Computed values

Task: estimate the r2SCAN + SOC result for NaAlSi [#129] (remark: The undoped crystal's own electrons and holes change the coefficient by 10 μV/K or more up to 10²¹ per cm³ at 300 K, up to 10²¹ at 600 K and up to 10²¹ at 900 K, and the second set's often at heavier doping and lower temperature too. Those values hang on the overlap, and on giving electrons and holes the same relaxation time. r2SCAN can close a real gap. HSE06 gives these bands no gap).
Answer: undoped Seebeck coefficient (a, 300 K) 41 μV/K, undoped Seebeck coefficient (a, 600 K) 54 μV/K, undoped Seebeck coefficient (a, 900 K) 55 μV/K, undoped Seebeck coefficient (c, 300 K) 49 μV/K, undoped Seebeck coefficient (c, 600 K) 68 μV/K and undoped Seebeck coefficient (c, 900 K) 33 μV/K

Task: estimate the r2SCAN + SOC result for Ca5P8 [C2/m].
Answer: undoped Seebeck coefficient (900 K) -326 μV/K